Calculated properties

Compound, Space group, System, Theory, Remark, Result
Ru4NiPdAl4, "Amm2, #38", -1% uniaxial strain along [001], MACE-MPA-0 (machine-learned potential), -, energy difference ΔE with respect to the unstrained lattice 0.585 meV atom⁻¹; uniaxial stress σ (positive in tension) -1.390 GPa
PdAg2F6, "P-31m, #162", -, DFT-r2SCAN, -, lattice constant a 5.489 Å; cell length c 4.889 Å; ρ 5.678 g/cc; average nearest-neighbor distance ⟨dNN⟩ 2.043 Å
Rb2Li2TeSe, Imma, -, mBEEF, -, mixing enthalpy with respect to P4/nmm RbLiTe and P4/nmm RbLiSe 11.55 meV atom⁻¹
Cs2PbS2O8, "R-3m, #166", -, HSE06+BSE, -, binding energy Eb of the lowest-energy direct exciton 1.186 eV; energy of the first bright exciton 4.800 eV; refractive index at 589 nm including excitonic effects 1.844
LaTaO4, I41/a, -, SCAN+rVV10, -, theoretical energy gap 5.20 eV
L21 TiPd2In, -, -, optB88-vdW, -, DOS within ~0.2 eV of EF 0.892 states/eV per atom; Fermi velocity averaged over the Fermi surface 2.965 10⁵ m/s
Rb3InP2, "Ibam, #72", -, HLE17, doubtful, direction-averaged hole mass mh (harmonic mean) 2.068 mₑ
NaLaSe2, "P-3m1, #164", -, DFT-HSE06, -, theoretical energy gap 2.91 eV